DFT results

DFT (r2SCAN) gives ordered Mo₀.₅W₀.₅O₃ (Pma2) a Γ-point frequency of the computational cell's topmost phonon branch of 1038 1/cm. G0W0+BSE predicts that LiYSSe (R3m) has a ground-state direct-exciton binding energy of 0.458 eV, a lowest bright exciton energy of 3.786 eV and a n at 589 nm including e–h interaction of 2.613. PBEsol+DMFT predicts that Ti₄IrAg (P4/mmm) has a maximum PM-phase persistent d-shell moment of 0.101 μ_B, a highest instantaneous on-site magnetic moment of the d electrons of 1.678 μ_B and a quasiparticle mass enhancement of 1.140. optB86b-vdW gives NiAgCu₂ (P4mm) an E_f of 0.10 eV/atom. mBEEF gives Pd₂AuIn₄ (C2/m) a near-Fermi-level density of states (DOS, window half-width ≈ 0.2 eV) of 0.388 states/eV per atom. MACE-MPA-0 (machine-learned potential) gives InWO4 (Cmmm) (remark: doubtful: it relaxed to a cell whose proportions differ from the given one's by over 8%) a V/N of 12.7 A^3/atom. SG4 predicts that Pb3SnS4 (R-3m) has a V/N of 25.0 A^3/atom. HSE12s gives Ba₂SrZn (P4/mmm) a computed bandgap of 0.00 eV. DFT (r2SCAN) gives ordered Ba₀.₅Ca₀.₅AuAg (P3̄m1) (at 4 GPa) a relative volume variation of -6.696 %. SevenNet-0 (machine-learned potential) predicts that Cu2CdSiSTe3 (Cm) has a V/N of 26.2 A^3/atom. DFT-LDA predicts that Li₃BiSe₃S (Cm) has an electron effective mass of 0.55 m_e. DFT (PBEsol) predicts that LiAg₂Al (Fm3̄m) has a room-temperature resistivity of 4.7 μΩ-cm. HISS gives TaVNi₆ (Cmmm) a near-Fermi-level density of states (DOS, window half-width ≈ 0.4 eV) of 0.313 states/eV per atom, a Γ-point frequency of the computational cell's topmost phonon branch of 298.8 1/cm and a ΔE_mix vs. I4/mmm TaNi₃ and I4/mmm VNi₃ of 14.71 meV per atom. DFT (PBEsol) predicts that Ag2HgSiS3Se (Cm) has an electron effective mass of 0.12 m_e. HSE06+D3(BJ) predicts that La4AsPCl4 (C2/m) has a computed bandgap of 0.00 eV. mBEEF predicts that Y2IrSi (Amm2) (+2% uniaxial strain along [001], other dimensions held) has a computed bandgap of 0.00 eV. PET-OMat-S+D3(BJ) (machine-learned potential) predicts that Zn2Ge2P3Sb (C2) has an E_f of -0.10 eV/atom. hybrid DFT (HSE06) predicts that BaY₂Si₆ (R3̄m) has a computed bandgap of 0.00 eV. PET-OMat-S (machine-learned potential) gives GeC (R3̄m) (-0.5% biaxial strain in the (0001) plane) a V/N of 12.4 A^3/atom. DFT (r2SCAN) gives ordered GaP₀.₂As₀.₈ (I4̄) a V/N of 22.2 A^3/atom. DFT (r2SCAN) gives Ga₂Se₂Te (I4₁md) a relative permittivity εr (electronic contribution, averaged over directions) of 6.251, a n∞ (orientational average) of 2.500 and a linear birefringence (e-ray index minus o-ray index) of -0.095. DFT (r2SCAN) gives ordered CuIn₀.₅Ga₀.₅Te₂ (I4̄2m) (+1.5% biaxial strain in the (001) plane) (remark: without LO-TO splitting) a highest optical phonon frequency at Γ of 208 1/cm. DFT (r2SCAN) predicts that LaScNiCu (Amm2) has a V/N of 20.5 A^3/atom. AM05 predicts that Cu₂IrZn (P4/mmm) has a near-Fermi-level density of states (DOS, window half-width ≈ 0.2 eV) of 0.502 states/eV per atom and an average band velocity magnitude at EF of 4.885 10⁵ m/s.